1. C₂H₄ on fully dehydroxylated α-quartz SiO₂(0001), closed by siloxane bridges, intact molecule, surface coverage 0.70 nm^-2: RPBE-D3//r2SCAN+rVV10 (remark: not checked against measurements) E_slab+ads − E_slab − E_ads,free -0.20 eV
2. MoF₅ on Mo(111): optB88-vdW//rev-vdW-DF2 (remark: the same calculation in rev-vdW-DF2 missed its lab check; some starts fell apart, so it may be short-lived) chemisorption or physisorption energy (negative if bound) -5.00 eV, E_form (ref. Mo(s), HF(g), H₂(g)) -6.03 eV
3. HCOOH on Ru(0001): rev-vdW-DF2 (remark: this method missed its lab check) chemisorption or physisorption energy (negative if bound) -0.84 eV, formation energy (gas-phase references: H₂O, CH₄, H₂) 1.13 eV
4. ZnEt2 adsorbed on TiN(111), with a full layer of O in the places of the next N, coverage 0.68 per nm², intact: r2SCAN+rVV10 (remark: not checked against measurements; an idealized termination) E_slab+ads − E_slab − E_ads,free -0.54 eV
5. B2H6 adsorbed on Si(111), with one H on each top Si atom, coverage 0.87 per nm², intact: r2SCAN+rVV10 in VASP (remark: not checked against measurements) E_slab+ads − E_slab − E_ads,free -0.16 eV
6. H2 adsorbed on Si-terminated tetragonal WSi2(112): optB88-vdW//rev-vdW-DF2 (remark: the same calculation in rev-vdW-DF2 missed its lab check) chemisorption or physisorption energy (negative if bound) -0.08 eV
7. atomic Cl adsorbed on AlN(0001), with three F for every four top Al atoms, coverage of 1.00 × 10¹⁴ cm⁻²: r2SCAN+rVV10 (remark: not checked against measurements; the slab has an unscreened polarization field; a bond of the surface opens) E_slab+ads − E_slab − E_ads,free -1.76 eV, energy of adsorption from half an isolated Cl₂ molecule -0.45 eV
8. SiCl₂ adspecies on the Si termination of C54 TiSi₂(111): optB88-vdW//rev-vdW-DF2 (remark: the same calculation in rev-vdW-DF2 missed its lab check) chemisorption or physisorption energy (negative if bound) -1.91 eV, formation energy (gas-phase references: HCl, SiH₄, H₂) -2.16 eV
9. GaEt3 adsorbed on fluorinated α-Al2O3(0001), with 15.3 bridging F per nm², intact molecule, surface coverage 0.73 nm^-2: rev-vdW-DF2//r2SCAN+rVV10 (remark: not checked against measurements) E_slab+ads − E_slab − E_ads,free -0.49 eV
10. atomic N on bare m-ZrO₂ (1̄11), coverage of 0.75 × 10¹⁴ cm⁻²: HSE06-D3//r2SCAN+rVV10 (remark: not checked against measurements; a bond of the surface opens) E_slab+ads − E_slab − E_ads,free -2.17 eV, energy of adsorption from half an isolated N₂ molecule 2.74 eV
11. SiCl₂ on clean monoclinic HfO₂(1̄11), intact molecule, surface coverage 0.76 nm^-2: ωB97M-V//r2SCAN+rVV10 (remark: not checked against measurements; a bond of the surface opens) E_slab+ads − E_slab − E_ads,free -1.12 eV
12. Ir(acac)(CO)2 adsorbed on Ir(111) precovered with 5.6 NH per nm², 1.61 nm² cell, acac: acetylacetonate: rev-vdW-DF2 (remark: this method missed its lab check on clean surfaces; the layer rearranges into a higher form than its reference, and a lower one may exist; the layer has a lower arrangement that the search missed; the search may have missed a lower arrangement of the layer) chemisorption or physisorption energy (negative if bound) -1.94 eV, ΔE_ads relative to the clean surface (positive = weaker adsorption) 1.05 eV